Calculated properties

## NiZnSb in F-43m, (111) surface
PET-MAD results
transition-state energy E_TS for dissociative adsorption of NH₃ (ML force field for both relaxation and energies): 0.40 eV
MLIP molecular adsorption energy of NH₃ (MLIP-relaxed structures): -0.83 eV
MLIP energy of adjacent coadsorbed NH₃ fragments (MLIP-relaxed structures): -0.52 eV

## SrSnS₂ in P2₁/c
r2SCAN+rVV10 results
ρ_calc: 4.33 g/cm^3
formation energy with respect to competing phases: 34 meV/atom
cohesive energy per atom: 4.37 eV atom⁻¹